First-principles data

At the rev-vdW-DF2 level, a 6-atom W cluster on monolayer WS2 (lowest form found, unreacted with the surface) (remark: the same calculation in r2SCAN+rVV10 missed its lab check; the intact adatom is only metastable; rests on an intact structure that is metastable against reacting with the surface) shows an energy to detach one atom as an isolated adatom of 5.72 eV.
According to PBEsol, Ta_4 on fully CH3-terminated Si(111) (one CH3 on each top Si atom) (most stable configuration found, no reaction with the surface) (remark: the same calculation in r2SCAN+rVV10 missed its lab check; may include a change of the surface itself; includes a change of depth between the clusters; rests on an intact structure that is metastable against reacting with the surface) has an energy to detach one atom as an isolated adatom of 5.76 eV.